Calculated properties

We ran DFT-PBEsol on ordered Pb<sub>2</sub>SnSTe<sub>1.5</sub>Se<sub>0.5</sub> (C2) (remark: doubtful: it relaxed to a cell whose proportions differ from the given one's by over 8%) and found that its formation energy per atom is -0.40 eV atom⁻¹.